CH3C(CH3)O adsorbed on Si/Ti-terminated Ti5Si3(0001); optB88-vdW//rev-vdW-DF2 (remark: the same calculation in rev-vdW-DF2 missed its lab check on binding energies; the program warned about an electronic state); harmonic free energy of adsorption at 10 Pa (200 °C) -1.37 eV; harmonic free energy of adsorption at 10 Pa (300 °C) -1.09 eV; harmonic free energy of adsorption at 10 Pa (400 °C) -0.81 eV
cyclo-CH2CH2CH2CH2CH2_ads at the Rh(111) surface; rev-vdW-DF2 (remark: this method missed its lab check on binding energies); harmonic free energy of adsorption at 10 Pa (200 °C) 0.50 eV; harmonic free energy of adsorption at 10 Pa (300 °C) 0.74 eV; harmonic free energy of adsorption at 10 Pa (400 °C) 0.98 eV
EtCpH adsorbed on Al/Ni-terminated NiAl(110), EtCpH: 1-ethylcyclopentadiene; optB88-vdW//rev-vdW-DF2 (remark: the same calculation in rev-vdW-DF2 missed its lab check on binding energies); harmonic free energy of adsorption at 10 Pa (200 °C) 0.57 eV; harmonic free energy of adsorption at 10 Pa (300 °C) 0.85 eV; harmonic free energy of adsorption at 10 Pa (400 °C) 1.12 eV
Al(CH3CH(CH2)CH3)3/CoAl(110) (Al/Co-terminated); r2SCAN+rVV10//rev-vdW-DF2 (remark: the same calculation in rev-vdW-DF2 missed its lab check on binding energies; some starts fell apart, so it may be short-lived; the slab's lower magnetic state isn't used); harmonic free energy of adsorption at 10 Pa (200 °C) -0.71 eV; harmonic free energy of adsorption at 10 Pa (300 °C) -0.40 eV; harmonic free energy of adsorption at 10 Pa (400 °C) -0.09 eV